Calculated properties

* cobalt zinc tin oxide (CoZnSn₂O₆) (R3): HSE06 hybrid DFT lowest optical phonon at the zone centre (negative if imaginary) 123.0 cm⁻¹
* HfVZnGa (F222): PBEsol+DMFT largest lasting moment of a d shell in the paramagnet 0.644 μB, largest instantaneous moment of a d shell 1.994 μB, mass enhancement of the quasiparticles 1.493